DFT results

Crystal & Space group & System & Method & Result & experiment \\
\hline
Li$_{3}$SeS$_{2}$ & P4/mmm & - & MACE-MPA-0 (machine-learned potential) & lowest optical phonon at the zone centre (negative if imaginary) -37.78 cm⁻¹ & - \\
wurtzite BeO & P63mc & -1.6% uniaxial strain along [0001] & PBEsol & lowest optical phonon at the zone centre (negative if imaginary) 328.1 cm⁻¹; mean electronic relative permittivity 3.120 & unstrained BeO (wurtzite, P63mc): electronic permittivity = 2.95 \\
BiBr$_{2}$F$_{2}$Na & P4mm, No. 99 & -1% (001) biaxial strain & SevenNet-l3i5 (machine-learned potential) & lowest optical phonon at the zone centre (negative if imaginary) 20.92 cm⁻¹ & - \\
MnFe$_{5}$Sn$_{2}$Ge$_{2}$ & Cm & - & MACE-MPA-0 (machine-learned potential) & lowest optical phonon at the zone centre (negative if imaginary) 75.91 cm⁻¹ & - \\
LaHg2 & P6/mmm & - & PBEsol & lowest optical phonon at the zone centre (negative if imaginary) 46.56 cm⁻¹ & - \\
PbZnO$_{2}$ & P4/nmm & +2% isotropic strain within the (001) plane & PBE+D3(BJ) & lowest optical phonon at the zone centre (negative if imaginary) 29.50 cm⁻¹ & - \\
AlBN2 & R3m & +2% biaxial strain in the (0001) plane, other dimensions held & SevenNet-l3i5 (machine-learned potential) & lowest optical phonon at the zone centre (negative if imaginary) 277.1 cm⁻¹ & - \\
PbSrNb$_{2}$O$_{6}$ & P4/mmm & - & MACE-MPA-0 (machine-learned potential) & lowest optical phonon at the zone centre (negative if imaginary) 24.33 cm⁻¹ & - \\
antiperovskite Sc$_{3}$InN & Pm-3m & -4.5% isotropic strain within the (001) plane & PBE & lowest optical phonon at the zone centre (negative if imaginary) 154.2 cm⁻¹ & - \\
TlZnLaMoO$_{6}$ & F-43m & - & PET-OMat-S (machine-learned potential) & lowest optical phonon at the zone centre (negative if imaginary) -196.1 cm⁻¹ & - \\
Mg2ZnO3 & P-3m1 & +1% uniaxial strain along [0001] & PBE & lowest optical phonon at the zone centre (negative if imaginary) 126.0 cm⁻¹ & - \\
CsKClI & R3m & +3.38% shear strain between [1-100] and [0001] & PBE & lowest optical phonon at the zone centre (negative if imaginary) 45.26 cm⁻¹; mean electronic relative permittivity 2.598; long-wavelength refractive index (mean over directions) 1.612 & - \\
ordered W$_{0.5}$Mo$_{0.5}$Te$_{2}$ & - & free-standing 2D crystal, strained -1.6% along both in-plane axes & LDA & lowest optical phonon at the zone centre (negative if imaginary) 78.16 cm⁻¹ & - \\
TaNb$_{2}$C$_{3}$ & Immm & - & LDA & lowest optical phonon at the zone centre (negative if imaginary) 141.4 cm⁻¹ & - \\
TiTa & Cmmm & - & LDA & lowest optical phonon at the zone centre (negative if imaginary) 37.04 cm⁻¹ & - \\
CdGa$_{2}$SnSb$_{4}$ & Cm & - & PET-OMAD-S (machine-learned potential) & lowest optical phonon at the zone centre (negative if imaginary) 30.59 cm⁻¹ & - \\
Sn3TlN & Pm-3m & - & PET-OMat-S (machine-learned potential) & lowest optical phonon at the zone centre (negative if imaginary) -249.9 cm⁻¹ & - \\
TaRu$_{2}$Co & P4/mmm & - & PBEsol & lowest optical phonon at the zone centre (negative if imaginary) 127.2 cm⁻¹ & - \\
HfSnO$_{4}$ & Cmmm & - & PET-OMAD-S (machine-learned potential) & lowest optical phonon at the zone centre (negative if imaginary) 52.92 cm⁻¹ & - \\
CdZnO2 & P3m1 & +3% biaxial strain in the (0001) plane & PBE & lowest optical phonon at the zone centre (negative if imaginary) 73.35 cm⁻¹ & - \\
4H-GeC & P6$_{3}$mc & -2% isotropic strain within the (0001) plane & MACE-MPA-0 (machine-learned potential) & lowest optical phonon at the zone centre (negative if imaginary) 103.7 cm⁻¹ & - \\
NbWS$_{4}$ & - & free-standing 2D crystal & PBEsol & lowest optical phonon at the zone centre (negative if imaginary) 133.5 cm⁻¹ & - \\
Cs2FBr & P4/mbm & - & vdW-DF-C09 & lowest optical phonon at the zone centre (negative if imaginary) 15.56 cm⁻¹ & - \\
CdHgSSe & P3m1 & -2% biaxial strain in the (0001) plane & Stillinger-Weber (force field) & lowest optical phonon at the zone centre (negative if imaginary) 64.92 cm⁻¹ & - \\